Simulation summary

The complex formed by a substitutional nitrogen atom and a substitutional platinum atom in Si (charge +1, C3v symmetry, local vibrational mode: the only one, 2-fold degenerate) was studied in RPBE at r²SCAN's lattice, where its harmonic wavenumber (64-site cell) equals 557 cm-1.
Within PBEsol, the band of the bend of CH bonded to two C and Hf (the 6th highest in wavenumber of 6 such; 3 modes per cell) at the reacting site after the step O-H* + O-Hf(C5H5)(NMe2)2* → (O)2Hf(C5H5)(NMe2)* + HNMe2 (earlier: HfCp(NMe2)3 binds at O-H and loses NMe2 as HNMe2) on a-SiO2 (4.1 OH/nm²) (simulation cell of 1.5 nm²) (remark: such values missed their lab check in r2SCAN+rVV10; one small patch, and a learned potential made the glass; the product may have lower forms) is found to have a harmonic wavenumber (intensity-weighted mean) of 805 cm-1.
Within r²SCAN, the complex formed by a carbon atom occupying a nitrogen lattice site and interstitial oxygen in β-Si3N4 (P63/m, No. 176) (charge +1, Cs symmetry, local vibrational mode: the 2nd highest of 2, in a phonon gap) (remark: its lab check passed, but had no case like this) is found to have a harmonic wavenumber of 814 cm-1, a harmonic wavenumber (¹³C in place of ¹²C at the defect's C) of 805 cm-1, a harmonic wavenumber (¹⁸O in place of ¹⁶O at the defect's O) of 799 cm-1 and a harmonic wavenumber (³⁰Si in place of ²⁸Si at a Si 1.63 Å from the defect's O) of 806 cm-1.
Within HSE06 at r²SCAN's lattice, the complex formed by an aluminum atom occupying a hafnium lattice site and interstitial hydrogen in monoclinic HfO2 (P21/c, No. 14) (charge -2, C1 symmetry, local vibrational mode: the 2nd highest of 3) is found to have a harmonic wavenumber of 1324 cm-1.